Calculated properties

Task: estimate the r²SCAN result for SrEuRh4P4 (P4/mmm).
Answer: E_form -1.1 eV per atom

Task: estimate the GGA-PBE result for cesium chromium trichloride (Pm-3m).
Answer: E_form -1.4 eV per atom

Q: What does r2SCAN+rVV10 give for Li4TlBr5 (I4/m)?
A: The E_form is -1.5 eV per atom.

Q: What does GGA-PBE give for La3Fe2Ta2O12 (P1)?
A: The E_form is -2.7 eV per atom.

Task: estimate the r2SCAN+rVV10 result for Co2ZrSe2I4 (P-3m1).
Answer: E_form -0.7 eV per atom

Task: estimate the r²SCAN result for Ir3TeI3Br4 (P3m1).
Answer: E_form -0.3 eV per atom

Task: estimate the r2SCAN+U result for Cs4NiO5 (C2/m).
Answer: E_form -1.2 eV per atom

Q: What does r²SCAN give for Al2VO4 (Imma)?
A: The E_form is -3.0 eV per atom.

Task: estimate the r2SCAN+rVV10 result for NaNb2Se4 (P3m1).
Answer: E_form -1.1 eV per atom

Task: estimate the r2SCAN+rVV10 result for Ni3Bi2S2 (R-3m).
Answer: E_form -0.3 eV per atom

Q: What does r2SCAN+rVV10 give for distrontium cuprate (Immm)?
A: The E_form is -2.4 eV per atom.

Q: What does HSEsol give for Ba2Al6S11 (P1)?
A: The E_form is -1.5 eV per atom.